Crystal & Symmetry & System & Functional & Remark & Result \\
\hline
gas-phase dissociative electron attachment e⁻ + Si(NEtMe)(OMe)2 → Si(NEtMe)(OMe) + OCH3⁻ & - & - & PBE0-D3(BJ)//ωB97X-D3(BJ) & not checked against measurements & thermochemical threshold Eth(0 K) 1.33 eV \\
amorphous InGaZnO4 (a-InGaZnO4) & - & O atom (bonded to 3 In and 1 Zn; 2.52 Å from the defect) at an O vacancy holding one H (charge -1; as H on metal; the missing O was bonded to 2 In, 1 Ga and 1 Zn; nearest metals In at 2.1 Å, Ga at 2.1 Å, Zn at 2.2 Å, In at 2.3 Å and Zn at 3.3 Å) & r2SCAN meta-GGA & not checked against measurements; a learned potential made the glass; it may ionize in a larger cell; metals trap two of the electrons, and in HSE06 such forms are almost never as stable as charge +1; without the cell's charged background, about 0.2 eV higher per unit of positive charge; with the core hole its sign may differ & initial-state contribution to the O 1s binding energy shift from the average over O atoms in the defect-free film 0.01 eV; O 1s binding energy shift in the initial-state approximation, relative to the same atom without the defect -0.24 eV \\
amorphous Si3N4 with 4.3 NH2 and 4.3 NH per 100 Å² of surface & - & reaction N-H* + Ru(EtCp)2 → N-Ru(EtCp)* + EtCpH (Ru(EtCp)2 = bis(ethylcyclopentadienyl)ruthenium) at a full inhibitor layer of trichloro(propyl)silane (bound by Si(nPr)Cl3 + H* → SiC3H7Cl2* + HCl; 2.6 per nm²), surface cell area 1.16 nm² & r2SCAN+rVV10 & one patch of a glass that a learned potential made; the slab has a lower form & dTS(H–C), reacting atoms 3.03 Å; dTS(Ru–N), reacting atoms 2.22 Å; dTS(N–H), reacting atoms 1.65 Å; TS Ru–C distance (reacting, shortest of 5) 2.19 Å; longest reacting Ru–C distance at the TS (of 5) 3.51 Å \\
Cu & Fm-3m & free-standing 3.1 nm thick (111) film, 15 ML thick & r2SCAN meta-GGA & not checked against measurements & E − E_bulk per atom at 0 K 0.071 eV per atom; energy relative to bulk, normalised to the nominal surface area (T = 0 K) 1.55 J m-2 \\
gas-phase dissociative electron attachment e⁻ + SnHMe → SnMe⁻ + H & - & - & ωB97M-V//ωB97X-D3(BJ) & not checked against measurements & thermochemical threshold Eth(0 K) 1.77 eV \\
reaction of aqueous NH3 with Si(SiH3)3-H (a cluster model of silicon) that breaks the Si-H bond & - & 3 additional explicit water molecules, 1 M etchant, direct pathway without adduct formation & LC-ωPBE-D3(BJ)/SMD//B3LYP-D4 & this method missed its lab check; the change with temperature is unreliable & log10 of the per-bond transition state theory rate in s⁻¹ at 80 °C in 1 M etchant -12.3 \\
amorphous SiO2 with 4.1 Si-CH3 per nm² & - & MoOCl4 adsorbed, 1.45 nm² cell & r2SCAN+rVV10 & one patch of a glass that a learned potential made; the slab may have a lower form & shortest distance from the molecule's Cl to the surface's Si 3.51 Å; net Bader charge of the adsorbed molecule -0.02 e \\
2H-WS2 & P6_3/mmc & N-vacancy pair (NS–VS), 2H phase, at the experimental lattice parameters, q = -1 & r2SCAN meta-GGA & such values missed their lab check, which had only other elements & initial-state shift in W 4f core-electron binding energy (ΔCEBE) from its perfect-crystal value, for a single atom 1.6 Å from the defect center -0.47 eV; S 2p core-electron binding energy shift ΔCEBE referenced to defect-free bulk (initial-state model, mean of 2 atoms at a distance of 2.6 Å from the defect centre) -0.52 eV; tungsten 4f initial-state core-level shift (CLS) in binding energy with respect to the pristine crystal, for the one atom with the lower value among 2 inequivalent types 2.7 Å from the center of the defect -0.51 eV; initial-state W 4f core-level shift (CLS, binding-energy scale) from pristine bulk for one atom in the shell 2.7 Å from the defect center, higher in value of the shell's 2 site classes -0.43 eV; initial-state shift in S 2p core-electron binding energy (ΔCEBE) from its perfect-crystal value, for a single atom 3.3 Å from the defect center -0.59 eV; initial-state shift in S 2p core-electron binding energy (ΔCEBE) from its perfect-crystal value, for a single atom 3.4 Å from the defect center -0.47 eV \\
wurtzite Al0.75Sc0.25N with Hf on 18.8% of the cation sites and compensating vacancies on 6.25% of the cation sites & - & stress-free, one quasi-random Al24Sc12Hf9N48 cell, single domain & HSE06 hybrid DFT & not checked against measurements & elastic tensor component C11 277 GPa; elastic tensor component C12 167 GPa; elastic tensor component C13 135 GPa; elastic tensor component C33 156 GPa; elastic tensor component C44 123 GPa \\
gas-phase dissociative ionization e⁻ + GeCl2(OMe) → GeCl2 + OCH3⁺ (rearranged) + 2 e⁻ & - & - & PBE0-D3(BJ)//ωB97X-D3(BJ) & not checked against measurements & thermochemical threshold Eth(0 K) 8.98 eV \\
clean NiSi(010) (Pnma setting, b the shortest axis) & - & surface Ni atom (bonded to H and 4 Si; 0.1 Å above the adsorbate-free surface's top heavy atom; one of 2 alike) beside reacted SiH(NMe2)3 (split into C6H18N3Si (on Si) and H (on Ni)), θ = 0.89 nm⁻² & r2SCAN on r2SCAN+rVV10 geometries & the thin slab distorts; the surface is metastable, as it has a lower form; other products may be lower & Bader atomic charge q(Ni) in the electronic ground state -0.41 e; Bader charge on core-ionised Ni, counting the hole's positive charge -0.05 e \\
reaction Ru(acac)2(CO)2* → Ru(CH3C(O)CHC(CH2)O)(acac)(CO)2* + H* on Ru(0001) precovered with 7.5 H per nm² & - & 1.59 nm² cell, acac: acetylacetonate & r2SCAN+rVV10//rev-vdW-DF2 & the same calculation in rev-vdW-DF2 missed its lab check on clean surfaces' barriers & activation energy (Ea) relative to the adsorbed reactant state 0.05 eV; difference in gas-referenced transition-state energy between the covered and clean surfaces (covered − clean) 0.46 eV \\